formula & symmetry & case & theory & remark & calculated E_gap [eV] & experimental value \\
\hline
SrPbHf2O6 & Imm2 & +1% axial strain in the [001] direction & optB86b-vdW & - & 3.50 & - \\
Ag2SbAlS4 & I-4 & - & HSE06 & - & 1.84 & - \\
In2Se5S & P1 & +2% uniaxial strain along [001], other dimensions held & HSE06+D3(BJ) & - & 1.37 & - \\
TiMoP & Pmmn & - & r²SCAN & - & 0.00 & - \\
lead(II) titanate & P21/m & +3% biaxial strain in (100), no Poisson relaxation & HSE06 & - & 4.20 & - \\
Ag2HgSnTe4 & I-42m & - & HSE06 & - & 0.26 & - \\
HP-clinoenstatite magnesium metasilicate & - & - & r²SCAN & - & 5.57 & MgSiO3 (enstatite, Pbca): band gap 8.8 eV (300 K, normal-incidence specular reflectance) \\
CaCdOSe & P63mc & - & DD-RSH-CAM & - & 2.75 & - \\
ZnIr2Se4 & Fd-3m & - & PBEsol & - & 0.52 & - \\
CaAgYZn & P4mm & - & HSE06 & - & 0.00 & - \\
InTaTe4 & P2/c & - & HSE06 & - & 0.00 & - \\
CsErS2 & R-3m & +2.4% biaxial strain in (0001), no Poisson relaxation & r2SCAN0 & - & 3.99 & - \\
SbGa3Se4S2 & Cm & - & PBEsol & - & 0.69 & - \\
HfV5C3N3 & P3m1 & - & HSE03+SOC & - & 0.00 & - \\
orthorhombic ZnGeN2 & Pna21 & -1% uniaxial strain along [100] & Hartree-Fock & - & 11.03 & unstrained ZnGeN2 (orthorhombic, Pna21): band gap 3.3 eV \\
Cd2SnSiN4 & I-4 & same cell size and shape as Zn2SnSiN4 & HSE06 & - & 2.25 & - \\
InGa4P2Sb3 & R3m & on the lattice of InGa4P2As3 & HSE06 & doubtful & 0.31 & - \\
Zn2SSe & P3m1 & - & EV93 & - & 2.20 & - \\
HfZrMo2Si2 & Cm & same cell size and shape as HfZrTa2Si2 & r²SCAN & - & 0.00 & - \\
TaNbAs2O10 & Amm2 & - & HISS & - & 5.88 & - \\
MgSbS2I & C2/m & - & PBEsol & - & 1.33 & - \\
CsBeP & P4/nmm & - & DD-r2SCANH & - & 1.24 & - \\
Y2NiAg & Amm2 & +6.75% shear strain between [001] and [100] & PBEsol+DMFT & - & 0.00 & - \\
HfNi2Si2 & I4/mmm & same cell size and shape as TiNi2Si2 & BLYP & - & 0.00 & - \\
ScInAl2N4 & P-4m2 & under 7.5 GPa pressure & HSE06 & - & 3.33 & - \\
Ir2TiAl4 & R-3m & on the lattice of Ir2CuAl4 & HSEsol & - & 0.00 & - \\
wurtzite boron monophosphide & P63mc & +3% axial strain in the [11-20] direction & rMGGAC & - & 1.02 & unstrained BP (adamantine, F-43m): band gap 2.0 eV (300 K) \\
HfZrV2Si2 & I4mm & same cell size and shape as HfZrNb2Si2 & HSE06 & - & 0.00 & - \\
InAlPAs & P3m1 & -4.5% axial strain in the [1-100] direction & HSE06 & - & 1.70 & - \\
ZrWAlC & P-3m1 & - & r2SCAN+D3(BJ)-ATM & - & 0.00 & - \\
Ca6Se3O2 & C2/m & - & evGW@r2SCAN & - & 1.66 & - \\
K3RbPd2O4 & Cm & - & r²SCAN & - & 1.75 & - \\